First-principles data

According to DFT (PBEsol), MgSeTe4Zn4 (Imm2) (remark: without LO-TO splitting) has a top optical phonon of 301 cm-1.
At the DFT (PBEsol) level, W2V2Si3Ge (Pm) (remark: without LO-TO splitting) shows a top optical phonon of 439 cm-1.